First-principles data

With TASK, we obtain for interstitial H near the interface of orthorhombic Hf0.5Zr0.5O2(100) on amorphous SiO2 (6.2 Å into the orthorhombic Hf0.5Zr0.5O2 from interface 2, bonded to 1 O at charge +1, bonded to 1 Hf + 1 Zr at charge -1) (remark: one site in one model; its depth differs with its charge; the same calculation in HSE06 missed its lab check) a transition level above valence band of orthorhombic Hf0.5Zr0.5O2 (+1/-1) of 3.39 eV.